Crystal & Case & Functional & Remark & Result \\
\hline
one H2 molecule on free-standing graphene with a trivacancy & - & r²SCAN+rVV10 & r2SCAN+rVV10 missed its lab check on the few such cases measured; bonds of the sheet break open; one such state, which may not be the lowest & ΔE for dissociative chemisorption from the free gas -3.36 eV \\
short-circuited W(110)/wurtzite Al$_{0.67}$Sc$_{0.33}$N(0001)/W(110) capacitor & 8 cation planes thick, ordered alloy with zigzag chains of the rarer cation, bcc W strained to fit the film, abrupt single-domain model, with 1/3 N removed for each outermost cation at its top interface & PBEsol on r²SCAN+rVV10 geometries & not checked against measurements & average electron barrier of the two contacts, poled up minus poled down -0.15 eV; [E(P↑) − E(P↓)]/A 0.49 J m⁻² \\